compound; space group; case; theory; remark; result
α-cristobalite SiO2(101) slab with single (Q3) silanols at a coverage of 4.9 nm⁻²; -; "N atom (in CH5InN; bonded to 2 H and In; accepting an H bond from O) of the adsorbed product of the step O-InMe2* + NH3 → O-InMe(NH2)* + CH4 (earlier: InMe3 binds at O-H and loses Me as CH4), surface concentration Γ = 0.61 nm⁻²"; HSE06 ΔSCF on r2SCAN+rVV10 geometries; "not checked against measurements; the product may have lower forms"; N 1s chemical shift referenced to the nitrogen atom bonded to 3 H in the free NH3 molecule -1.15 eV
monoclinic InGaZnO4 (IGZO); P2/m; tungsten-for-indium substitution, Ga and Zn ordered in rows, charge +2, spin 1/2, on the In site with 6 O at a mean 2.19 Å, about Ci symmetry, nucleus: Zn with 4 O at 1.96 to 2.06 Å, 3.58 Å from the atom with the most spin, mean of 2 alike; hybrid DFT (HSE06); "sensitive to the k-mesh; the isotropic part lacks core polarization"; "zinc-67 hyperfine interaction along the principal axis of weakest coupling 4.03 MHz; principal component of A(⁶⁷Zn) with the second-largest absolute value 4.07 MHz; largest-magnitude principal value of the ⁶⁷Zn hyperfine tensor 4.90 MHz"
the reaction Rh(Cp)* → Rh(cyclo[CCHCHCHCH])* + H* on Al/Rh-terminated RhAl(110) precovered with 4.9 AlCl per nm²; -; 1.01 nm² cell; harmonic transition-state theory on RPBE//rev-vdW-DF2; an adsorbed state may be short-lived; "log10 of the forward rate constant in s⁻¹ at 200 °C -6.4; log10 of the forward rate constant in s⁻¹ at 300 °C -3.0; log10 of the forward rate constant in s⁻¹ at 400 °C -0.6; log10 of the backward rate constant in site⁻¹ s⁻¹ at 300 °C and unit coverages 5.6"
the gas-phase ligand exchange RhF6 + AlI3 → RhF5I + AlFI2; -; -; ωB97X-D3(BJ); -; "reacting Rh-F bond length in reactant 1 1.81 Å; Mayer bond order (MBO) of the reactive Rh–F bond in the first reactant 0.90; Rh Hirshfeld charge (first reactant) 1.05 e; second reactant's reacting Al–I bond length 2.43 Å; Mayer bond index for the Al-I bond that reacts in the second reactant 1.29; Al Hirshfeld charge (reactant 2) 0.35 e"
bare (001) surface of monoclinic HfO2; -; "surface Hf atom (bonded to 5 O, and to Cl of the adsorbate; 0.6 Å below the adsorbate-free surface's top heavy atom) beside intact adsorbed HfCl4, surface concentration Γ = 0.95 nm⁻²"; HSE06 ΔSCF on r2SCAN+rVV10 geometries; "its lab check passed, but had no case like this; the surface is metastable, as it has a lower form; partly dissociated, with a bond stretched by over 18%; a bond of the surface opens; less sure for a transition metal in a compound"; Hf 4f7/2 relative binding energy (substrate line set to zero) 0.23 eV
gallium zinc oxide (amorphous, 1 Ga per 1 Zn); -; "O atom (bonded to 2 Ga and 2 Zn; 2.76 Å from the defect) at an O vacancy (charge +2; the missing O was bonded to 2 Ga and 1 Zn; nearest metals Ga at 1.7 Å, Ga at 2.0 Å, Zn at 2.3 Å, Ga at 2.6 Å and Ga at 2.7 Å)"; HSE06 on r2SCAN geometries; "such values missed their lab check; a learned potential made the glass"; nuclear quadrupole coupling constant C_Q of ¹⁷O 2.33 MHz
step NH3* + I* → NH2* + HI* on NiAl(100) with Al termination; -; -; r2SCAN+rVV10//rev-vdW-DF2; "the same calculation in rev-vdW-DF2 missed its lab check; no saddle, and the path may rise further"; E_max(proposed path) − ΣE(separately adsorbed reactants) 2.18 eV
alpha-alumina; -; complex formed by a nitrogen-for-oxygen substitution and an yttrium-for-aluminum substitution, charge 0, spin 1/2, about C1 symmetry, nucleus: Al with 5 O at 1.83 to 1.99 Å and 1 N at 1.92 Å, 1.92 Å from the atom with the most spin; DD-PBE0 on HSE06 geometries; the sign means little, as η is near 1; quadrupole coupling constant C_Q(²⁷Al) 4.33 MHz